Computed values

1. amorphous In-Ga-Zn-O (In:Ga:Zn = 1:3:2), Ga atom (bonded to 4 O; 2.73 Å from the defect) at interstitial H (charge +1; as a hydroxyl; nearest metals Ga at 2.4 Å, Ga at 2.5 Å, Ga at 2.5 Å, Ga at 2.7 Å and In at 3.2 Å): DFT (r2SCAN) (remark: not checked against measurements; a learned potential made the glass; without the cell's charged background, about 0.2 eV higher per unit of positive charge; with the core hole its sign may differ) Ga 1s XPS binding energy shift (initial-state approximation) referenced to the mean of all Ga sites in the defect-free film 0.12 eV, initial-state gallium 1s core-electron binding energy minus that of the same atom without the defect 0.11 eV
2. amorphous InGaZnO4, Ga atom (bonded to 4 O; to 5 O without the defect; 2.30 Å from the defect) at an O vacancy (charge 0; the missing O was bonded to 2 Ga and 1 Zn; nearest metals Ga at 2.3 Å, Zn at 2.7 Å, Ga at 3.1 Å, Ga at 3.2 Å and Zn at 3.5 Å): DFT (r2SCAN) (remark: not checked against measurements; a learned potential made the glass; includes a lasting rearrangement of the glass; with the core hole its sign may differ) Ga 1s XPS binding energy shift (initial-state approximation) referenced to the mean of all Ga sites in the defect-free film 1.05 eV, initial-state gallium 1s core-electron binding energy minus that of the same atom without the defect 1.09 eV